crystal	space group	system	theory	remark	isotropic ¹¹⁹Sn hyperfine coupling constant A_iso [MHz]	anisotropic part (A∥ − a)/2 of the ¹¹⁹Sn hyperfine interaction [MHz]
rutile tin dioxide	P42/mnm, tetragonal	point defect S(O), charge +1, spin 1/2, about C2v symmetry, nucleus: Sn with 6 O at 2.06 to 2.10 Å, 3.75 Å from the atom with the most spin, mean of 2 alike	HSE06	this charge is never the stable one; the isotropic part lacks core polarization	15.9	-0.30